Task: estimate the r²SCAN result for U$_2$AsON (space group P3m1, no. 156).
Answer: size of the spin moment per uranium atom with spin-orbit interaction included 1.50 μB and total spin magnetic moment with spin-orbit coupling 3.72 μB per formula unit

Q: What does r²SCAN+U+rVV10 give for Fe$_2$SbCl$_8$ (space group C2/m, no. 12)?
A: The size of the spin moment per iron atom with spin-orbit interaction included is 3.59 μB.

Task: estimate the r²SCAN+U result for FeFr$_2$F$_6$ (space group I4/mmm, no. 139).
Answer: size of the spin moment per iron atom with spin-orbit interaction included 3.27 μB and total spin magnetic moment with spin-orbit coupling 4.00 μB per formula unit

Task: estimate the r²SCAN result for Sn$_4$Y$_3$Sr$_2$ (space group P2$_1$/c, no. 14).
Answer: size of the spin moment per yttrium atom with spin-orbit interaction included 0.12 μB and total spin magnetic moment with spin-orbit coupling 0.94 μB per formula unit

Task: estimate the r²SCAN+rVV10 result for CuCrTe4 (space group C2/m).
Answer: size of the spin moment per chromium atom with spin-orbit interaction included 3.07 μB

Task: estimate the r²SCAN+U result for Pu$_3$NaRb$_2$O$_{12}$ (space group R-3m, no. 166).
Answer: size of the spin moment per plutonium atom with spin-orbit interaction included 0.99 μB and total spin magnetic moment with spin-orbit coupling 0.97 μB per formula unit

Task: estimate the r²SCAN+U+rVV10 result for NiRa$_2$Br$_6$ (space group P2$_1$/c, no. 14).
Answer: size of the spin moment per nickel atom with spin-orbit interaction included 1.62 μB

Q: What does r²SCAN+rVV10 give for VSbSe (space group C2/m, no. 12)?
A: The size of the spin moment per vanadium atom with spin-orbit interaction included is 1.49 μB.

Q: What does r²SCAN give for VIrGa (space group P-62m)?
A: The size of the spin moment per vanadium atom with spin-orbit interaction included is 0.79 μB.

Q: What does r²SCAN give for Hf3TaMn3Fe5 (space group P3m1)?
A: The size of the spin moment per hafnium atom with spin-orbit interaction included is 0.56 μB, the size of the spin moment per tantalum atom with spin-orbit interaction included is 0.79 μB, the size of the spin moment per manganese atom with spin-orbit interaction included is 2.35 μB and the total spin magnetic moment with spin-orbit coupling is 14.47 μB per formula unit.

Q: What does r²SCAN give for Au$_2$MgBa$_5$ (space group I4/mcm, no. 140)?
A: The size of the spin moment per magnesium atom with spin-orbit interaction included is 0.18 μB and the total spin magnetic moment with spin-orbit coupling is 0.11 μB per formula unit.

Task: estimate the r²SCAN result for Nb$_2$PuRb$_3$O$_8$ (space group P-3m1, no. 164).
Answer: size of the spin moment per plutonium atom with spin-orbit interaction included 4.23 μB and total spin magnetic moment with spin-orbit coupling 4.86 μB per formula unit

Q: What does r²SCAN+rVV10 give for PuBr5Cl (space group Cm)?
A: The size of the spin moment per plutonium atom with spin-orbit interaction included is 3.77 μB.

Q: What does r²SCAN+rVV10 give for Cs2Bi2MnS5 (space group Pnma)?
A: The size of the spin moment per manganese atom with spin-orbit interaction included is 4.12 μB.

Q: What does r²SCAN give for Pt$_2$CoSc$_8$ (space group C2/m, no. 12)?
A: The size of the spin moment per cobalt atom with spin-orbit interaction included is 1.15 μB.

Q: What does r²SCAN give for Pt$_3$CoLa$_2$Si$_4$ (space group P-4m2, no. 115)?
A: The size of the spin moment per cobalt atom with spin-orbit interaction included is 1.43 μB.

Q: What does r²SCAN give for NbHfSr$_2$O$_6$ (space group Fm-3m, no. 225)?
A: The size of the spin moment per niobium atom with spin-orbit interaction included is 0.22 μB and the total spin magnetic moment with spin-orbit coupling is 0.55 μB per formula unit.

Q: What does r²SCAN give for CoTaP (space group Pnma, no. 62)?
A: The size of the spin moment per cobalt atom with spin-orbit interaction included is 0.72 μB and the total spin magnetic moment with spin-orbit coupling is 0.74 μB per formula unit.

Q: What does r²SCAN give for Zr3CoIr (space group C2/m)?
A: The size of the spin moment per cobalt atom with spin-orbit interaction included is 0.53 μB and the total spin magnetic moment with spin-orbit coupling is 0.27 μB per formula unit.

Q: What does r²SCAN+U give for AcCrO4 (space group I41/amd)?
A: The size of the spin moment per chromium atom with spin-orbit interaction included is 0.77 μB.

Q: What does r²SCAN+U give for PuCeNa$_2$Br$_8$ (space group P2/m, no. 10)?
A: The size of the spin moment per cerium atom with spin-orbit interaction included is 0.98 μB and the size of the spin moment per plutonium atom with spin-orbit interaction included is 4.63 μB.

Q: What does r²SCAN give for IrRh$_5$Cr$_6$ (space group Immm, no. 71)?
A: The size of the spin moment per chromium atom with spin-orbit interaction included is 2.86 μB.

Task: estimate the r²SCAN result for Cu$_3$RaO$_4$ (space group Cmmm, no. 65).
Answer: size of the spin moment per copper atom with spin-orbit interaction included 0.54 μB

Q: What does r²SCAN give for UAg$_2$S$_3$ (space group C2/m, no. 12)?
A: The size of the spin moment per uranium atom with spin-orbit interaction included is 1.81 μB and the total spin magnetic moment with spin-orbit coupling is 1.90 μB per formula unit.

Task: estimate the r²SCAN result for V$_2$ThSi$_2$C (space group P4/mmm, no. 123).
Answer: size of the spin moment per vanadium atom with spin-orbit interaction included 0.48 μB

Task: estimate the r²SCAN+rVV10 result for Pa$_3$NaCs$_4$Se$_8$ (space group R-3m, no. 166).
Answer: size of the spin moment per protactinium atom with spin-orbit interaction included 1.03 μB

Task: estimate the r²SCAN result for ZnNi$_3$Ta$_2$ (space group P6$_3$/mmc, no. 194).
Answer: size of the spin moment per tantalum atom with spin-orbit interaction included 0.37 μB, size of the spin moment per nickel atom with spin-orbit interaction included 0.27 μB and total spin magnetic moment with spin-orbit coupling 1.76 μB per formula unit

Q: What does r²SCAN give for Au$_4$Yb (space group I4/m, no. 87)?
A: The size of the spin moment per ytterbium atom with spin-orbit interaction included is 0.21 μB.

Task: estimate the r²SCAN+U result for PuCa$_2$TlBr$_8$ (space group P2/m, no. 10).
Answer: size of the spin moment per plutonium atom with spin-orbit interaction included 4.65 μB and total spin magnetic moment with spin-orbit coupling 4.86 μB per formula unit

Q: What does r²SCAN+rVV10 give for Fe4TeSe3 (space group Amm2)?
A: The size of the spin moment per iron atom with spin-orbit interaction included is 3.03 μB.

Q: What does r²SCAN+U give for Ta$_2$CeCs$_2$O$_7$ (space group C2/m, no. 12)?
A: The size of the spin moment per cerium atom with spin-orbit interaction included is 1.10 μB and the total spin magnetic moment with spin-orbit coupling is 1.21 μB per formula unit.

Task: estimate the r²SCAN+rVV10 result for PuK$_2$Cl$_4$F$_2$ (space group C2/m, no. 12).
Answer: size of the spin moment per plutonium atom with spin-orbit interaction included 3.26 μB and total spin magnetic moment with spin-orbit coupling 3.84 μB per formula unit